Calculated properties

formula & symmetry & case & theory & remark & binding energy (Si vacancy and Rh on Si's site, positive if bound) [eV] \\
\hline
orthorhombic rhodium silicide Rh$_2$Si & No. 62 & substitutional Rh on the Si sublattice paired with a single Si vacancy & RPBE & not checked against measurements & 0.09 \\